Calculated properties

In3GeN [Pm-3m], at 12 GPa by HSE -> calculated energy band gap 0.00 eV